Li4BiCuO6 (C2); r²SCAN; electron effective mass m*: 11.00 m_e
Tl₃Tm₂BiSe₆ (No. 12); r²SCAN+rVV10; electron effective mass m*: 0.27 m_e
Ra₂AcRuO₆ (No. 12); r²SCAN; electron effective mass m*: 1.20 m_e
Rb₃Nd₂DySe₆ (No. 12); r²SCAN+rVV10; electron effective mass m*: 0.53 m_e
LiAgGeF₆ (No. 163); r²SCAN; electron effective mass m*: 0.59 m_e
Sr₃Ca₅Te₈ (No. 166); r²SCAN+rVV10; electron effective mass m*: 0.39 m_e
Ag₂InF₅ (No. 63); r²SCAN; electron effective mass m*: 0.53 m_e
CaMgSn₂Se₄ (No. 10); r²SCAN+rVV10; electron effective mass m*: 0.28 m_e
Bi2GeO5 (Pnma); r²SCAN; electron effective mass m*: 0.69 m_e
C₁₅H₁₄N₂O₂ (No. 2); r²SCAN+rVV10; electron effective mass m*: 4.10 m_e
RbYGeS₄ (No. 11); r²SCAN+rVV10; electron effective mass m*: 0.88 m_e
RbTlGeOSeS (No. 12); r²SCAN+rVV10; electron effective mass m*: 0.89 m_e
Cs3NaMo2O8 (P-3m1); r²SCAN; electron effective mass m*: 7.00 m_e
TaIrSe₄ (No. 31); r²SCAN+rVV10; electron effective mass m*: 0.97 m_e
YCmZr₂O₇ (No. 74); r²SCAN; electron effective mass m*: 0.72 m_e
C₆H₁₈Cl₂N₂O₂Zn (No. 4); r²SCAN+rVV10; electron effective mass m*: 0.62 m_e
YBrCl2 (C2/m); r²SCAN+rVV10; electron effective mass m*: 1.20 m_e
CsRb₂GaO₃ (No. 12); r²SCAN; electron effective mass m*: 0.39 m_e
RbKCaH₄ (No. 107); r²SCAN; electron effective mass m*: 0.88 m_e
MgZnPbAs₂ (No. 156); r²SCAN; electron effective mass m*: 0.20 m_e
K₂Sc₂SnSe₆ (No. 12); r²SCAN+rVV10; electron effective mass m*: 0.66 m_e
Ag₃IBr₂ (No. 44); r²SCAN+rVV10; electron effective mass m*: 0.23 m_e
CoAu2(CN)8·8H2O (P-1); r²SCAN+rVV10; electron effective mass m*: 27.00 m_e
K₅AuPoO₂ (No. 123); r²SCAN+rVV10; electron effective mass m*: 0.94 m_e